DFT results

Formula & Case & Method & Remark & Result \\
\hline
amorphous In-Ga-Zn oxide (In:Ga:Zn = 5:1:3) & O atom (bonded to 3 In; 2.81 Å from the defect) at an O vacancy holding one H (charge +1; as H on metal; the missing O was bonded to 3 In and 1 Zn; nearest metals Zn at 1.8 Å, In at 2.2 Å, In at 2.3 Å, In at 2.5 Å and In at 3.6 Å) & DFT (r2SCAN) & such values missed their lab check; a learned potential made the glass & quadrupole coupling C_Q of ¹⁷O 4.86 MHz; field-gradient asymmetry η 0.34 \\
InGaZnO4 quenched into the amorphous state at 3 K ps⁻¹ & O atom (bonded to 1 In, 1 Ga and 2 Zn at 1.89 to 2.23 Å), quenched, defect-free, sample ID 1 & DFT (r2SCAN) & such values missed their lab check; a learned potential made the glass & quadrupole coupling C_Q of ¹⁷O -2.01 MHz; field-gradient asymmetry η 0.44 \\
amorphous In-Ga mixed oxide with a molar In-to-Ga ratio of 1:2 & O atom (bonded to 2 In and 2 Ga at 1.95 to 2.28 Å), quenched, defect-free, sample ID 2 & LAK on r2SCAN geometries & such values missed their lab check; a learned potential made the glass & quadrupole coupling C_Q of ¹⁷O -1.46 MHz \\
In-Ga-Zn oxide (amorphous, 1:3:6 metal atomic ratio) & O atom (bonded to 1 Ga and 3 Zn; 3.10 Å from the defect) at an O vacancy holding two H (charge 0; as two H on metals; the missing O was bonded to 1 Ga and 3 Zn; nearest metals Zn at 2.0 Å, Zn at 2.1 Å, Ga at 2.6 Å, Zn at 2.8 Å and Zn at 3.3 Å) & DFT (r2SCAN) & such values missed their lab check; a learned potential made the glass & quadrupole coupling C_Q of ¹⁷O 3.36 MHz; field-gradient asymmetry η 0.85 \\
amorphous In-Ga-Zn oxide (In:Ga:Zn = 3:1:1) & O atom (bonded to 1 In, 1 Ga and 1 Zn; 2.17 Å from the defect) at interstitial H (charge +1; as a hydroxyl; nearest metals In at 2.6 Å, Zn at 2.7 Å, In at 2.7 Å, Ga at 2.7 Å and In at 2.8 Å) & LAK on r2SCAN geometries & such values missed their lab check; a learned potential made the glass & quadrupole coupling C_Q of ¹⁷O 3.15 MHz \\
amorphous In-Zn mixed oxide with a molar In-to-Zn ratio of 1:3 & O atom (bonded to 2 In and 2 Zn; 3.41 Å from the defect) at interstitial H (charge -1; as H on metal; nearest metals Zn at 1.7 Å, In at 1.9 Å, Zn at 2.6 Å, Zn at 2.8 Å and Zn at 3.2 Å) & LAK on r2SCAN geometries & such values missed their lab check; a learned potential made the glass; usually not the lowest form at this charge & quadrupole coupling C_Q of ¹⁷O 2.03 MHz \\
amorphous In-Ga mixed oxide with a molar In-to-Ga ratio of 3:1 & O atom (bonded to 3 In and 1 Ga at 1.82 to 2.48 Å), quenched, defect-free, sample ID 4 & LAK on r2SCAN geometries & such values missed their lab check; a learned potential made the glass & quadrupole coupling C_Q of ¹⁷O -3.23 MHz \\
In-Ga-Zn oxide (amorphous, 2:2:1 metal atomic ratio) & O atom (bonded to 1 In, 1 Ga and 2 Zn; 3.69 Å from the defect) at interstitial H (charge -1; as a hydroxyl; nearest metals Zn at 2.5 Å, In at 2.7 Å, Zn at 2.7 Å, In at 3.0 Å and Ga at 3.1 Å) & LAK on r2SCAN geometries & such values missed their lab check; a learned potential made the glass; metals trap two of the electrons, and in HSE06 such forms are almost never as stable as charge +1 & quadrupole coupling C_Q of ¹⁷O 1.89 MHz \\
In-Ga-Zn oxide (amorphous, 2:3:1 metal atomic ratio) & O atom (bonded to 1 In, 1 Ga and 2 Zn; to 1 In, 1 Ga and 1 Zn without the defect; 2.85 Å from the defect) at an O vacancy (charge +2; the missing O was bonded to 2 Ga and 1 Zn; nearest metals Zn at 1.6 Å, Ga at 2.4 Å, Ga at 2.7 Å, Zn at 3.5 Å and Ga at 3.5 Å) & DFT (r2SCAN) & such values missed their lab check; a learned potential made the glass & quadrupole coupling C_Q of ¹⁷O -1.46 MHz; field-gradient asymmetry η 0.65 \\
In2O3 in the amorphous state & O atom (bonded to 4 In; 3.88 Å from the defect) (the higher in coupling of 2 such) at interstitial H (charge -1; as a hydroxyl; nearest metals In at 2.6 Å, In at 2.7 Å, In at 2.8 Å, In at 2.9 Å and In at 3.0 Å) & DFT (r2SCAN) & such values missed their lab check; a learned potential made the glass; metals trap two of the electrons, and in HSE06 such forms are almost never as stable as charge +1; includes a lasting rearrangement of the glass & quadrupole coupling C_Q of ¹⁷O -2.04 MHz; field-gradient asymmetry η 0.62 \\
amorphous In-Ga oxide (In:Ga = 1:5) & O atom (bonded to 3 Ga; 2.86 Å from the defect) at an O vacancy holding one H (charge +1; as H on metal; the missing O was bonded to 1 In and 3 Ga; nearest metals Ga at 2.0 Å, In at 2.3 Å, Ga at 2.4 Å, Ga at 2.9 Å and In at 3.6 Å) & DFT (r2SCAN) & such values missed their lab check; a learned potential made the glass & quadrupole coupling C_Q of ¹⁷O 5.80 MHz; field-gradient asymmetry η 0.56 \\
amorphous In-Zn mixed oxide with a molar In-to-Zn ratio of 5:1 & O atom (bonded to 2 In and 2 Zn at 1.89 to 2.28 Å), quenched, defect-free, sample ID 1 & r2SCAN with semicore states & such values missed their lab check; a learned potential made the glass & quadrupole coupling C_Q of ¹⁷O -2.33 MHz \\
amorphous In-Ga-Zn oxide (In:Ga:Zn = 1:2:1) & O atom (bonded to 1 In and 2 Ga; 2.64 Å from the defect) at interstitial H (charge +1; as a hydroxyl; nearest metals Ga at 2.4 Å, Ga at 2.4 Å, Zn at 2.4 Å, Ga at 2.7 Å and Zn at 2.8 Å) & LAK on r2SCAN geometries & such values missed their lab check; a learned potential made the glass; the sign means little, as η is near 1 & quadrupole coupling C_Q of ¹⁷O -4.87 MHz \\
In-Ga-Zn oxide (amorphous, 2:1:1 metal atomic ratio) & O atom (bonded to 1 In, 1 Ga and 1 Zn at 1.86 to 2.12 Å), quenched, defect-free, sample ID 7 & DFT (r2SCAN) & such values missed their lab check; a learned potential made the glass & quadrupole coupling C_Q of ¹⁷O 3.34 MHz; field-gradient asymmetry η 0.66 \\
amorphous In-Zn oxide (In:Zn = 1:1) & O atom (bonded to 1 In and 3 Zn at 1.98 to 2.16 Å), defect-free, quenched sample 2 & r2SCAN with semicore states & such values missed their lab check; a learned potential made the glass & quadrupole coupling C_Q of ¹⁷O 0.89 MHz \\
amorphous Ga-Zn mixed oxide with a molar Ga-to-Zn ratio of 1:2 & O atom (bonded to 3 Ga; 3.37 Å from the defect) at an O vacancy holding two H (charge +2; as one H on metal and a hydroxyl; the missing O was bonded to 1 Ga and 3 Zn; nearest metals Ga at 1.9 Å, Zn at 1.9 Å, Zn at 2.1 Å, Zn at 2.8 Å and Zn at 3.3 Å) & DFT (r2SCAN) & such values missed their lab check; a learned potential made the glass & quadrupole coupling C_Q of ¹⁷O 5.22 MHz; field-gradient asymmetry η 0.75 \\
In-Ga-Zn oxide (amorphous, 4:2:3 metal atomic ratio) & O atom (bonded to 1 In, 1 Ga and 1 Zn; 2.67 Å from the defect) at interstitial H (charge -1; as H on metal; nearest metals In at 1.8 Å, In at 2.1 Å, Zn at 2.5 Å, Ga at 2.5 Å and Zn at 3.2 Å) & LAK on r2SCAN geometries & such values missed their lab check; a learned potential made the glass; usually not the lowest form at this charge & quadrupole coupling C_Q of ¹⁷O 5.57 MHz \\
In-Ga-Zn oxide (amorphous, 1:3:2 metal atomic ratio) & O atom (bonded to 1 Ga and 3 Zn at 1.85 to 2.25 Å), quenched, defect-free, sample ID 4 & HSE06 on r2SCAN geometries & such values missed their lab check; a learned potential made the glass & quadrupole coupling C_Q of ¹⁷O -1.84 MHz \\
In-Ga-Zn oxide (amorphous, 3:1:2 metal atomic ratio) & O atom (neighbours Zn at 1.99 Å (which has 4 O), In at 2.14 Å (5 O), In at 2.30 Å (5 O), In at 2.39 Å (4 O); 2.97 Å from the defect) at an O vacancy (charge 0; the missing O was bonded to 3 In and 1 Zn; nearest metals Zn at 1.5 Å, In at 2.0 Å, In at 2.4 Å, In at 2.7 Å and In at 3.4 Å) & HSE06 on r2SCAN geometries & such values missed their lab check; a learned potential made the glass; includes a lasting rearrangement of the glass & quadrupole coupling C_Q of ¹⁷O -0.41 MHz; field-gradient asymmetry η 0.52 \\
amorphous In-Ga oxide (In:Ga = 1:1) & O atom (bonded to 4 In at 2.15 to 2.48 Å), defect-free, quenched sample 3 & LAK on r2SCAN geometries & such values missed their lab check; a learned potential made the glass & quadrupole coupling C_Q of ¹⁷O 2.75 MHz \\
In-Ga-Zn oxide (amorphous, 2:1:2 metal atomic ratio) & O atom (bonded to 2 In and 2 Zn at 1.91 to 2.24 Å), quenched, defect-free, sample ID 2 & r2SCAN with semicore states & such values missed their lab check; a learned potential made the glass & quadrupole coupling C_Q of ¹⁷O -2.72 MHz \\
In-Ga-Zn oxide (amorphous, 1:4:1 metal atomic ratio) & O atom (bonded to 1 Ga and 3 Zn at 1.89 to 2.12 Å), quenched, defect-free, sample ID 1 & r2SCAN with semicore states & such values missed their lab check; a learned potential made the glass & quadrupole coupling C_Q of ¹⁷O -1.88 MHz \\